1. NbScI6 [P2/m]: r²SCAN+D4 volume 37.5 Å³ per atom